First-principles data

crystal	space group	case	functional	volume [Å³ per atom]
Mo3 N6 Nb2 Zr1	No. 156	-	r2SCAN meta-GGA	11
Ni1 Pd1 Si2	No. 26	biaxially strained by +1% in the (100) plane	GGA-PBEsol	13
Se4 W1 Zr1	No. 31	-	DFT-LDA	21
Al1 Ba2 O6 Ta1	No. 225	-	r2SCAN+rVV10	13